We ran PET-MAD-S 1.6 (machine-learned potential) on the (001) surface of monoclinic HfO2 (P21/c) (10.6 Å film) and found that its surface energy is 1.70 J/m2.
We ran DFT (PBEsol) on InGa4P5 (R3m) and found that its lattice constant a is 3.903 Å, its lattice constant c is 47.98 Å, its density is 4.317 g/cm³, its mean distance to the nearest neighbour is 2.366 Å and its shortest distance between two atoms is 2.342 Å.
When RhTaO4 (I41md) is calculated with DFT (PBEsol) (remark: doubtful), the static permittivity is 23.6.
We ran DFT (LDA) on As replacing Ge (As_{Ge}) in GeSi4C (P3m1) (1-in-4 replacement) and found that its density of states within about 0.4 eV of the Fermi level is 0.126 states/eV per atom.
When Nb replacing Ti (Nb_{Ti}) in titanium aluminide (C2/m) (1-in-18 replacement) is calculated with r2SCAN+rVV10, the density of states within about 0.4 eV of the Fermi level is 0.618 states/eV per atom.
When Ti2SiO6 (C2) is calculated with rigid-ion Morse (force field), the highest zone-centre vibration of the computed cell is 1009 cm⁻¹ and the energy of mixing from SiO2 and TiO2 in the P3121 structure is 15.91 meV/atom.
We ran HSEsol on ScFeCl6 (R3) and found that its largest spin moment on one atom is 4.088 μB.
When a neutral Pb-on-Ti antisite in tetragonal PbTiO3 (P4mm) (30-atom cell, from the pure elements) is calculated with DFT (PBEsol) (remark: doubtful), the defect formation energy is 7.76 eV.
When rutile tungsten dioxide (P42/mnm) is calculated with LDA+SOC, the density of states within about 0.2 eV of the Fermi level is 0.274 states/eV per atom.
When the (11-20) surface plane of MgPbO3 (R3c) (slab thickness = 10.8 Å) is calculated with rev-vdW-DF2, the ionization energy is 7.17 eV.
When Hf4CN2 (I4/mmm) is calculated with DFT (LDA), the density of states within about 0.4 eV of the Fermi level is 0.418 states/eV per atom.
We ran PET-OMAD-S (machine-learned potential) on TiSn3S4TeSe3 (Cm) and found that its volume is 24.4 Å³/atom.
When a nanosheet of niobium dioxide (P63/mmc) (2-layer slab) is calculated with PBE+D3(BJ), the cleavage energy is 0.50 J/m2.
When the (100) surface of SnSi2Ge3 (I-4m2) (8.1 Å film, hydrogen-capped) is calculated with DFT (PBEsol), the distance between the film's outermost nuclei other than H is 6.215 Å and the shortest distance between two atoms other than H is 2.389 Å.
We ran DFT (PBEsol) on the (001) surface plane of calcium iodide (Pnnm) (slab thickness = 4.5 Å) and found that its electron affinity is 2.65 eV.
When the (100) surface of TaW (Cmmm) (4.8 Å film) is calculated with DFT (PBEsol), the mean distance to the nearest neighbour is 2.647 Å, the distance between the film's outermost nuclei is 2.898 Å and the shortest distance between two atoms is 2.624 Å.